Calculated properties

With harmonic transition-state theory on rev-vdW-DF2, we obtain for the dissociation of adsorbed SiCl2 into adsorbed SiCl and Cl on Rh(100) (remark: this method missed its lab check on barriers; the saddle is mainly another motion than the bond's breaking) a lg(k_fwd/s⁻¹) at 200 °C of 10.4, a lg(k_fwd/s⁻¹) at 300 °C of 10.7, a lg(k_fwd/s⁻¹) at 400 °C of 11.0, a common logarithm of the rate constant of the back reaction in s⁻¹ per site, at 300 °C and unit coverages of -0.8 and a log10 of the reactive sticking coefficient at 300 °C of 0.0.
With harmonic transition-state theory on r²SCAN+rVV10//rev-vdW-DF2, we obtain for the elementary step BH2N(C(CH3)(NCH3))(CH3)* → BH2* + Me-amd* on the (10-11) surface of ruthenium (Me-amd: N,N'-dimethylacetamidinate) (remark: the same calculation in rev-vdW-DF2 missed its lab check on barriers; a lower, chelated state may have been missed) a lg(k_fwd/s⁻¹) at 200 °C of 1.9, a lg(k_fwd/s⁻¹) at 300 °C of 4.0 and a lg(k_fwd/s⁻¹) at 400 °C of 5.4.